Computed values

monolayer GeSe on VS2 by r2SCAN+rVV10 with HSE06 band edges (remark: this method failed a lab check: a barrier's change between two contacts, against spectra) -> electron barrier 1.747 eV, hole barrier 0.123 eV
PtSe2 (0001)/SnS2 (0001) stack by r2SCAN+rVV10 -> shortest distance across 3.55 Å, interface dipole -0.34 eV
Si1−xGex (x = 0.625)/Ge1−xSnx (x = 0.0625) heterostructure, coherently strained to (110)-oriented Si0.375Ge0.625 by HSE06 + spin-orbit coupling -> electron barrier from the first layer into the second -0.107 eV, hole barrier from the first layer into the second -0.527 eV, calculated first layer's gap 0.958 eV, calculated second layer's gap 0.325 eV
Pt3Sn on a 3C-SiC (001) substrate by r2SCAN with HSE06 band edges (remark: this method failed its lab check) -> electron barrier 0.80 eV, hole barrier 1.42 eV
TaB on Si(110) by r²SCAN -> interface energy 1.65 J/m²
film of MoTa on SiO2 by r2SCAN with HSE06 band edges (remark: a learned potential made the glass; doubtful) -> hole barrier 5.307 eV
P6/mmm YCu5(0001) on Fm-3m GeTe(111) by r2SCAN+rVV10 with HSE06 band edges (remark: this method failed a lab check: a barrier's change between two metals on one substrate) -> electron barrier 0.12 eV, hole barrier 0.16 eV
Cmc21 Ge2ON2(110) on Pnma YScO3(110) by r2SCAN+rVV10 -> work of separation 2.28 J/m², shortest distance across 1.75 Å, interface dipole 0.83 eV
Ti2AlC (0001)/SrCaGe (001) stack by r2SCAN+rVV10 (remark: this method failed a lab check: work of separation) -> work of separation 1.94 J/m²
film of Sb3Mn on ZrO2 by r²SCAN (remark: a learned potential made the glass) -> work function of the parted electrode 4.474 eV, unrelaxed work of separation 0.316 J/m²
Cu (100)/1L GaSe contact by r2SCAN+rVV10 with HSE06 band edges (remark: this method failed a lab check: a barrier's change between two contacts, against spectra) -> electron barrier 0.708 eV, hole barrier 2.28 eV
BiGaO3/Ba0.5Sr0.5TiO3 on SrTiO3(001) by a dielectric-dependent hybrid + spin-orbit coupling -> hole barrier from the first layer into the second 0.528 eV, calculated first layer's gap 3.188 eV, calculated second layer's gap 3.300 eV
PbClF (001) with a PtF4 (100) overlayer by r2SCAN+rVV10 with HSE06 band edges -> valence offset (film less substrate) -0.90 eV
ThN (100)/Pd20Te7 (11-20) stack by r2SCAN+rVV10 -> work of separation 2.72 J/m², shortest distance across 2.18 Å, contact potential -2.26 eV
YRh2 (111)/MoSi2 (110) stack by r2SCAN+rVV10 -> work of separation 3.50 J/m², shortest distance across 2.37 Å, contact potential -0.79 eV
Zn0.7Ti0.3O1.3/GaN insulator-semiconductor interface by r2SCAN with hybrid band edges (remark: a learned potential made the glass; this method failed a lab check: barrier for electrons) -> electron barrier 0.507 eV
BaBiO3 (001) with a MgB7 (001) overlayer by r2SCAN+rVV10 with HSE06 band edges -> valence offset (film less substrate) 0.11 eV, conduction offset (film less substrate) 1.68 eV
Al in place of Ge or Si at the interface of Si0.5Ge0.5 on Si(001), 1.69×10¹⁴ per cm² by HSE (remark: the alloy is an ordered stand-in) -> energy relative to the main interface site (in place of Si, in the interior of Si) 0.35 eV, energy relative to the main interface site (in place of Ge, in the second atomic layer of Si0.5Ge0.5) 0.06 eV, energy relative to the main interface site (in place of Si, in the second atomic layer of Si0.5Ge0.5) 0.00 eV, energy relative to the main interface site (in place of Si, in the interior of Si0.5Ge0.5) -0.07 eV
CdS1−xSex (x = 0.375)/MgSe heterostructure, coherently strained to (001)-oriented ZnTe by HSE06 + spin-orbit coupling -> electron barrier from the first layer into the second 1.221 eV, hole barrier from the first layer into the second 0.493 eV, calculated first layer's gap 1.674 eV, calculated second layer's gap 3.387 eV
LaNi2 (110)/cubic LaAlO3 (110) stack by r2SCAN+rVV10 (remark: this method failed a lab check: work of separation) -> work of separation 1.64 J/m²
Sc0.9B0.1O1.5/GaN insulator-semiconductor interface by r2SCAN with hybrid band edges (remark: a learned potential made the glass) -> hole barrier 1.203 eV
RhIn on a F-terminated diamond (001) substrate by r²SCAN -> interface energy -2.94 J/m²
interface between Ir (111) and rock salt-type SrO (001) by r2SCAN+rVV10 -> spacing 2.47 Å
Pd4S (110)/PbO (100) stack by r2SCAN+rVV10 -> shortest distance across 2.36 Å, interface dipole 1.16 eV
amorphous Nb0.8Hf0.2O2.4 on 4H-SiC by dielectric-dependent PBE0 (remark: a learned potential made the glass) -> calculated insulator gap 5.139 eV
Pnnm CuSe2(010) on P21/c La2SiO5(10-1) by r2SCAN+rVV10 -> shortest distance across 2.82 Å, interface dipole 0.11 eV
BaNb4O6 (001)/LiF (100) stack by r2SCAN+rVV10 (remark: this method failed a lab check: work of separation) -> work of separation 0.54 J/m²
bilayer with ZrNBr on top of WSi2N4 by r2SCAN+rVV10 -> binding energy 17.44 meV/Å², spacing 3.371 Å, interface dipole 0.03 eV
CdxMg1−xSe (x = 0.8125)/GaSb heterostructure, coherently strained to (110)-oriented GaSb by HSE06 + spin-orbit coupling -> hole barrier from the first layer into the second -1.635 eV, calculated first layer's gap 1.715 eV, calculated second layer's gap 0.593 eV
SnS (100)/MgSiAs2 (100) stack by r2SCAN+rVV10 -> work of separation 0.59 J/m², shortest distance across 2.14 Å, interface dipole -1.03 eV
ErSb on 6H-SiC(000-1) by r2SCAN with HSE06 band edges (remark: this method failed its lab check; 4f levels left out) -> electron barrier 1.82 eV, hole barrier 1.09 eV
IrSr on amorphous Al2O3 by r²SCAN (remark: a learned potential made the glass; this method failed a lab check: effective work function on HfO₂) -> effective work function 3.257 eV